First-principles data

## Si(111), with one H on each top Si atom, surface Si atom (bonded to 2 Si, and to 2 Cl of the adsorbate; 0.7 Å above the adsorbate-free surface's top heavy atom) beside reacted Cl2 (split into 2 × Cl (on Si)), coverage 0.87 per nm²
PBEsol ΔSCF on r²SCAN+rVV10 geometries results
remark: other products may be lower
core-level Si 2p3/2 binding energy (from the vacuum level of the adsorbate-free surface, calibrated to one measured line): 105.87 eV
core-level Si 2p3/2 binding-energy shift (relative to the substrate's own line): 1.75 eV

## dehydrated amorphous SiO<sub>2</sub> with strained, exposed Si sites and 1.4 free OH/nm², surface Si atom (bonded to 4 O, and to F of the adsorbate; 1.5 Å below the adsorbate-free surface's top heavy atom) beside intact adsorbed HfF4, coverage 0.69 per nm²
r²SCAN ΔSCF on r²SCAN+rVV10 geometries results
remark: its lab check passed, but had no case like this; one small patch, and a learned potential made the glass; the surface is metastable, as it has a lower form; partly dissociated, with a bond stretched by over 18%; at best metastable, as a reacted form is lower
core-level Si 2p3/2 binding energy (from the vacuum level of the adsorbate-free surface, calibrated to one measured line): 110.02 eV
core-level Si 2p3/2 binding-energy shift (relative to the substrate's own line): 1.21 eV
initial-state part of the Si 2p3/2 shift (relative to the substrate's own line): 1.30 eV
final-state (screening) part of the Si 2p3/2 shift (relative to the substrate's own line): -0.09 eV